When Ta(CH$_3$)$_2$Cl on N-terminated ε-TaN(10$\bar{1}$1) is calculated with RPBE//rev-vdW-DF2 (remark: the same calculation in rev-vdW-DF2 missed its lab check), the formation energy (against Ta(s), CH4(g), HCl(g) and H2(g)) is -0.44 eV. We ran HSE06 (relaxed in HSE06) on interstitial F in amorphous In-Ga-Zn oxide (In:Ga:Zn = 1:3:2) (mean over sites, Fermi level at the conduction band minimum, against ½F2) (remark: a learned potential made the glass; not checked against measurements) and found that its formation energy (charge -1) is -3.43 eV. We ran RPBE//rev-vdW-DF2 on PF/Rh(211) (remark: the same calculation in rev-vdW-DF2 missed its lab check) and found that its formation energy (against HF(g), PH3(g) and H2(g)) is -2.61 eV. When CH$_2$NH$_2$/Ir(111) is calculated with rev-vdW-DF2 (remark: this method missed its lab check), the formation energy (against CH4(g), NH3(g) and H2(g)) is -0.16 eV. When H_i near the a-Al$_2$O$_3$/a-InGaZnO$_4$ interface (site in a-InGaZnO$_4$ at 1.7 Å from interface no. 1, bound to 1 O in the +1 state and to 2 In in the -1 state, Fermi energy at the a-InGaZnO$_4$ valence band edge, vs. H$_2$ molecules) is calculated with HISS (remark: one site in one model; not checked against measurements), the formation energy (charge +1) is -3.85 eV. We ran HSE06 (relaxed in HSE06) on Cl on O's site in amorphous In-Ga-Zn oxide (In:Ga:Zn = 1:2:1) (at an O site originally bonded to Ga at 1.84 Å, Zn at 1.88 Å, Ga at 1.88 Å, Fermi level at the conduction band minimum, against ½Cl2 and ½O2) (remark: a learned potential made the glass; not checked against measurements; one site in one model; may include the glass's own relaxation; the ion has left its site, so it's more like an interstitial near a neutral vacancy; includes a lasting rearrangement of the glass) and found that its formation energy (charge -1) is 3.95 eV. We ran r²SCAN+rVV10//rev-vdW-DF2 on CCHC on O/Ru(0001) at an O precoverage of 9.8 atoms/nm² (1.02 nm² surface supercell) (remark: the same calculation in rev-vdW-DF2 missed its lab check on clean surfaces) and found that its formation energy (against CH4(g) and H2(g)) is 4.75 eV and its change in adsorption energy from the clean surface (positive if weaker) is 1.15 eV. We ran RPBE//rev-vdW-DF2 on BOCH(CH$_2$N(CH$_3$)$_2$)(CH$_3$)(ads) on Cu(111) (remark: the same calculation in rev-vdW-DF2 missed its lab check) and found that its formation energy (against BH3(g), H2O(g), CH4(g), NH3(g) and H2(g)) is 5.11 eV. When Ru(cyclo[CH2CHCHCHCHCH])(C6H6) adsorbed on Al-terminated RuAl(100) is calculated with optB88-vdW//rev-vdW-DF2 (remark: the same calculation in rev-vdW-DF2 missed its lab check; some starts fell apart, so it may be short-lived), the formation energy (against Ru(s), CH4(g) and H2(g)) is 11.94 eV. We ran optB88-vdW//rev-vdW-DF2 on Al(CH$_3$CH(CH$_2$)CH$_3$)(CH$_3$)/γ-TiAl(110) (Al termination) (remark: the same calculation in rev-vdW-DF2 missed its lab check; some starts fell apart, so it may be short-lived) and found that its formation energy (against Al(s), CH4(g) and H2(g)) is 2.00 eV. We ran r²SCAN+rVV10//rev-vdW-DF2 on CH2CC adsorbed on Si-terminated MnP-type RhSi(011) (axes b < a < c) (remark: the same calculation in rev-vdW-DF2 missed its lab check) and found that its formation energy (against CH4(g) and H2(g)) is 5.06 eV. When W(CO)2 adsorbed on W(110) is calculated with r²SCAN+rVV10//rev-vdW-DF2 (remark: the same calculation in rev-vdW-DF2 missed its lab check), the formation energy (against W(s), CH4(g), H2O(g) and H2(g)) is 2.02 eV. When atomic Ni adsorbed on Al/Ni-terminated NiAl(110) precovered with 6.4 CH per nm² (0.94 nm² surface supercell) is calculated with rev-vdW-DF2 (remark: this method missed its lab check on clean surfaces; the layer rearranges into a lower form than its reference), the formation energy (against Ni(s)) is 0.32 eV and the change in adsorption energy from the clean surface (positive if weaker) is -0.64 eV. When SiOC(CH3)(CHC(CH3)(O)) adsorbed on Ru/Si-terminated CsCl-type RuSi(110) is calculated with r²SCAN+rVV10//rev-vdW-DF2 (remark: the same calculation in rev-vdW-DF2 missed its lab check), the formation energy (against CH4(g), H2O(g), SiH4(g) and H2(g)) is 4.63 eV. When NbCl2 adsorbed on Si-terminated NbSi2(10-12) is calculated with r²SCAN+rVV10//rev-vdW-DF2 (remark: the same calculation in rev-vdW-DF2 missed its lab check; the surface itself rearranges), the formation energy (against Nb(s), HCl(g) and H2(g)) is -3.44 eV. We ran r2SCAN on an intact O$_2$ molecule in the interstitial space of amorphous In–Ga–Zn oxide (In/Ga/Zn = 1/1/2) (at a void-edge site hosting molecular O$_2$ (S = 1) at q = 0, neither O coordinated to a metal, E$_F$ = E$_C$, O$_2$ gas reference) (remark: a learned potential made the glass; not checked against measurements, and a related check on crystals missed; without dispersion; one site in one model; includes a lasting rearrangement of the glass) and found that its formation energy (charge -2) is -0.71 eV. We ran r²SCAN+rVV10//rev-vdW-DF2 on SiHBr/Mo(110) (remark: the same calculation in rev-vdW-DF2 missed its lab check; some starts fell apart, so it may be short-lived) and found that its formation energy (against SiH4(g), HBr(g) and H2(g)) is -2.94 eV. When CH$_3$CHCH adsorbed on the Al-terminated Al$_3$Ta(110) surface is calculated with optB88-vdW//rev-vdW-DF2 (remark: the same calculation in rev-vdW-DF2 missed its lab check), the formation energy (against CH4(g) and H2(g)) is 2.53 eV. When SiHCl adsorbed on the Si-terminated Mo$_3$Si(110) surface is calculated with rev-vdW-DF2 (remark: this method missed its lab check; some starts fell apart, so it may be short-lived), the formation energy (against SiH4(g), HCl(g) and H2(g)) is -1.80 eV. When CH$_3$CH$_2$CH$_2$CH$_2$ adsorbed on the Al-terminated Al$_3$Ti(110) surface is calculated with RPBE//rev-vdW-DF2 (remark: the same calculation in rev-vdW-DF2 missed its lab check), the formation energy (against CH4(g) and H2(g)) is 3.37 eV. When Mo(CO) on Si-terminated h-MoSi$_2$(10$\bar{1}$1) is calculated with rev-vdW-DF2 (remark: this method missed its lab check), the formation energy (against Mo(s), CH4(g), H2O(g) and H2(g)) is 2.18 eV. We ran HISS on interstitial Cl in amorphous InGaZnO4 of low density (5.53 g/cm³) (at a site where it rests at charge -1 as a chloride ion, with Cl bonded to Zn at 2.24 Å, Zn at 2.36 Å, Fermi level at the conduction band minimum, against ½Cl2) (remark: a learned potential made the glass; not checked against measurements; one site in one model) and found that its formation energy (charge -1) is -1.80 eV. We ran DD-PBE0 on nitrogen incorporated in place of oxygen in an amorphous oxide of In, Ga and Zn in the atomic ratio 5:1:3 (O site with bond lengths of 1.90, 2.10 Å (O–Zn) and 2.11, 2.15 Å (O–In) before defect formation, ε$_F$ at the CBM, μ = ½E(N$_2$) and ½E(O$_2$)) (remark: a learned potential made the glass; not checked against measurements, and a related check on crystals missed; one site in one model) and found that its formation energy (charge +1) is 5.60 eV and its formation energy (charge -1) is 3.78 eV. We ran r²SCAN+rVV10//rev-vdW-DF2 on the HfCl adsorbate on the Hf/N-terminated HfN(100) facet (remark: the same calculation in rev-vdW-DF2 missed its lab check) and found that its formation energy (against Hf(s), HCl(g) and H2(g)) is -1.07 eV. When V_O near the a-Hf$_{0.5}$Zr$_{0.5}$O$_2$/a-SiO$_2$ interface (at a depth of 2.7 Å in amorphous Hf$_{0.5}$Zr$_{0.5}$O$_2$ from interface 1, with 2 Hf and 1 Zr nearest neighbors, E$_F$ = E$_{VBM}$ of a-Hf$_{0.5}$Zr$_{0.5}$O$_2$, relative to molecular O$_2$) is calculated with HSE06 (remark: one site in one model; not checked against measurements), the formation energy (charge 0) is 6.39 eV. We ran rev-vdW-DF2 on Ti(N(CH3)2)Cp adsorbed on Si/Ti-terminated C54-TiSi2(131) (axes a < b < c) (remark: this method missed its lab check) and found that its formation energy (against Ti(s), CH4(g), NH3(g) and H2(g)) is 3.24 eV. We ran rev-vdW-DF2 on SiI$_2$OCH(CH$_2$N(CH$_3$)$_2$)(CH$_3$) on the Ni-terminated δ-Ni$_2$Si(100) surface (b < a < c) (remark: this method missed its lab check) and found that its formation energy (against CH4(g), NH3(g), H2O(g), SiH4(g), HI(g) and H2(g)) is -1.30 eV. We ran RPBE//rev-vdW-DF2 on the Sc(CH$_3$NCH$_2$) adsorbate on the Al/Sc-terminated Al$_3$Sc(111) facet (remark: the same calculation in rev-vdW-DF2 missed its lab check) and found that its formation energy (against Sc(s), CH4(g), NH3(g) and H2(g)) is 2.14 eV. We ran r²SCAN+rVV10//rev-vdW-DF2 on CH3CNCH3 adsorbed on Ni/Si-terminated NiSi(111) (remark: the same calculation in rev-vdW-DF2 missed its lab check) and found that its formation energy (against CH4(g), NH3(g) and H2(g)) is 2.06 eV. We ran r2SCAN on an intact O$_2$ molecule in the interstitial space of amorphous In–Ga–Zn oxide (In/Ga/Zn = 4/1/1) (located by a void, where at net charge 0 it sits as triplet molecular O$_2$, one O free of metal bonds and the other forming a 2.48 Å In–O bond, electron chemical potential at the CBM, gaseous O$_2$ as reference state) (remark: a learned potential made the glass; not checked against measurements, and a related check on crystals missed; without dispersion; one site in one model; includes a lasting rearrangement of the glass) and found that its formation energy (charge -1) is 0.63 eV and its formation energy (charge -2) is 0.61 eV. When N on O's site in amorphous In-Zn oxide (In:Zn = 2:1) (at an O site originally bonded to Zn at 1.94 Å, Zn at 2.03 Å, In at 2.19 Å, In at 2.20 Å, Fermi level at the conduction band minimum, against ½N2 and ½O2) is calculated with HISS (remark: a learned potential made the glass; not checked against measurements, and a related check on crystals missed; a single hole may be bound too weakly; one site in one model), the formation energy (charge 0) is 4.95 eV. We ran RPBE//rev-vdW-DF2 on the SiHF adsorbate on the Si/Ti-terminated Ti$_5$Si$_3$(0001) facet (remark: the same calculation in rev-vdW-DF2 missed its lab check; the program warned about an electronic state) and found that its formation energy (against HF(g), SiH4(g) and H2(g)) is -1.80 eV.